Calculations on the gas-phase dissociative ionization e⁻ + AsH2(vinyl) → AsH(vinyl) + H⁺ + 2 e⁻ with r2SCAN-D4//ωB97X-D3(BJ) (remark: not checked against measurements) yield a thermochemical threshold energy at 0 K of 16.43 eV.
With B2GP-PLYP-D3(BJ)//ωB97X-D3(BJ), we obtain for the gas-phase dissociative electron attachment e⁻ + InH(OiPr) → InH + OiPr⁻ (remark: not checked against measurements) a thermochemical threshold energy at 0 K of 0.18 eV.
Calculations on the gas-phase dissociative ionization e⁻ + MnO2F → MnOF⁺ + O + 2 e⁻ with B2GP-PLYP-D3(BJ)//ωB97X-D3(BJ) (remark: not checked against measurements; a ground state's spin is unsure; spin-contaminated) yield a thermochemical threshold energy at 0 K of 14.67 eV.
Calculations on the gas-phase dissociative electron attachment e⁻ + VO(NH2)3 → V(NH2)3 + O⁻ with B2GP-PLYP-D3(BJ)//ωB97X-D3(BJ) (remark: not checked against measurements) yield a thermochemical threshold energy at 0 K of 5.67 eV.
Calculations on the gas-phase dissociative electron attachment e⁻ + GaMe2(CH2Ph) → GaMe(CH2Ph)⁻ + CH3 with ωB97M-V//ωB97X-D3(BJ) (remark: not checked against measurements) yield a thermochemical threshold energy at 0 K of 1.84 eV.
With r2SCAN-D4//ωB97X-D3(BJ), we obtain for the gas-phase dissociative ionization e⁻ + HfBr(NMe2)3 → Hf(NMe2)3 + Br⁺ + 2 e⁻ (remark: not checked against measurements) a thermochemical threshold energy at 0 K of 16.84 eV.
With ωB97M-V//ωB97X-D3(BJ), we obtain for the gas-phase dissociative ionization e⁻ + Te(iPr)Cl → Te(iPr)⁺ + Cl + 2 e⁻ (remark: not checked against measurements) a thermochemical threshold energy at 0 K of 10.78 eV.
Calculations on the gas-phase dissociative ionization e⁻ + InMeF(dmp) → InF(dmp)⁺ + CH3 + 2 e⁻ (dmp: 3-dimethylaminopropyl) with PBE0-D3(BJ)//ωB97X-D3(BJ) (remark: not checked against measurements) yield a thermochemical threshold energy at 0 K of 8.60 eV.
Calculations on the gas-phase dissociative ionization e⁻ + SnCl4 → SnCl3⁺ + Cl + 2 e⁻ with CCSD(T)//ωB97X-D3(BJ) (remark: not checked against measurements) yield a thermochemical threshold energy at 0 K of 12.23 eV.
With ωB97M-V//ωB97X-D3(BJ), we obtain for the gas-phase reaction e + W(C2H4)(CO)5 → C2H4⁺ + W(CO)5 + 2e (remark: not checked against measurements) a thermochemical threshold energy at 0 K of 11.72 eV.
Calculations on the gas-phase ion-pair formation e⁻ + Ta(NH2)3 → Ta(NH2)2⁺ + NH2⁻ + e⁻ with PBE0-D3(BJ)//ωB97X-D3(BJ) (remark: not checked against measurements; a ground state's spin is unsure) yield a thermochemical threshold energy at 0 K of 9.91 eV.
Calculations on the gas-phase dissociative electron attachment e⁻ + Bi(OMe)2 → Bi(OMe) + OCH3⁻ with CCSD(T)//ωB97X-D3(BJ) (remark: not checked against measurements) yield a thermochemical threshold energy at 0 K of 0.69 eV.